PBE0-D3(BJ) predicts that gaseous [Y(NMe2)3]2 has an electric dipole moment of 0.56 D, an E(HOMO) of -5.44 eV, a calculated HOMO-LUMO separation of 4.64 eV, a zero-point vibrational energy (ZPVE) of 1271.7 kJ mol⁻¹, a S°(298 K) of 870 J/(mol K) and a harmonic frequency of the strongest IR band of 2936 cm^-1.

ωB97M-V without VV10//ωB97X-D3(BJ) gives gaseous Ir(hfac)(cod) (name: (1,5-cyclooctadiene)(hexafluoroacetylacetonato)iridium) a μ of 2.33 D.

PBE0-D3(BJ) predicts that gaseous WF6(OH2) has an electric dipole moment of 2.20 D, an E(HOMO) of -9.26 eV, a calculated HOMO-LUMO separation of 5.05 eV, a zero-point vibrational energy (ZPVE) of 97.0 kJ mol⁻¹, a S°(298 K) of 482 J/(mol K) and a harmonic frequency of the strongest IR band of 715 cm^-1.

PBE0-D3(BJ) predicts that gaseous RuCl4 (remark: a ground state's spin is unsure) has a dipole moment μ of 0.00 D, a HOMO energy (E_HOMO) of -7.86 eV, a calculated HOMO/LUMO gap, ΔE(H-L) of 3.41 eV, a zero-point vibrational energy (ZPVE) of 13.1 kJ mol⁻¹ and a S°(298 K) of 363 J/(mol K).